DFT results

r²SCAN+U run on V2OF5 (space group Pc, no. 7) finished: formation energy = -3.0 eV per atom
r²SCAN run on Pd9AuAl2 (space group P4/mmm) finished: formation energy = -0.4 eV per atom
r²SCAN run on Y4Pd12Zn (space group Im-3m, no. 229) finished: formation energy = -0.9 eV per atom
r²SCAN+rVV10 run on Hg(ClO3)(OH) (space group Pbcm, no. 57) finished: formation energy = -0.4 eV per atom
r²SCAN+rVV10 run on Ba7In2SbN2 (space group Cmmm, no. 65) finished: formation energy = -0.8 eV per atom
r²SCAN+rVV10 run on Rb2NaBr3 (space group C2/c) finished: formation energy = -1.9 eV per atom
r²SCAN run on In3AsS2 (space group Immm, no. 71) finished: formation energy = -0.5 eV per atom
r²SCAN run on Au5Ga (space group P21/m, no. 11) finished: formation energy = 0.0 eV per atom
r²SCAN+U run on Mo(S2O5)(SO4) (space group Cc, no. 9) finished: formation energy = -1.4 eV per atom
r²SCAN run on CaMg8Ga4 (space group I4/mmm) finished: formation energy = -0.2 eV per atom
r²SCAN run on Rb2TlGa3F12 (space group R-3m, no. 166) finished: formation energy = -2.9 eV per atom
r²SCAN run on Lu6NpO12 (space group R-3, no. 148) finished: formation energy = -3.7 eV per atom
r²SCAN+rVV10 run on Cs2GeH4 (space group P21/m, no. 11) finished: formation energy = -0.2 eV per atom
r²SCAN run on V2NiPt3 (space group Pmm2) finished: formation energy = -0.5 eV per atom
r²SCAN run on Mg2B (space group R3m, no. 160) finished: formation energy = -0.1 eV per atom
r²SCAN+U run on CeAmZr2O7 (space group Imma, no. 74) finished: formation energy = -3.8 eV per atom